First-principles data

zinc blende GeSi (F-43m), H_i | DD-RSH-CAM | distance from the H atom to its nearest neighbour, Si (charge +1): 1.55 Å | distance from the H atom to its nearest neighbour, Si (charge -1): 1.62 Å